r2SCAN predicts that the (11-20) surface of Al3Pd4Ti (R-3m) (8.7 Å thick) has an average nearest-neighbor distance of 2.592 Å, a z_max − z_min of the slab's atomic positions of 6.676 Å and a minimum atomic pair distance r_min of 2.546 Å.